First-principles data

## an As vacancy near the interface of Al2O3 on Ga-terminated GaAs(001), 1.7 Å into the GaAs from interface 1, the upper cation-terminated (001) face of GaAs against Al2O3, at a site bonded to 4 Ga
hybrid DFT (HSE06) results
remark: one site in one model; shallow levels aren't counted; the defect moves or rebonds away from this site; includes a wider rearrangement of the stack; a lower state of another sort isn't counted
lowest-energy charge state with the Fermi level at the GaAs valence band edge: 1 e
stable defect charge state at E_F = E_C of GaAs: -3 e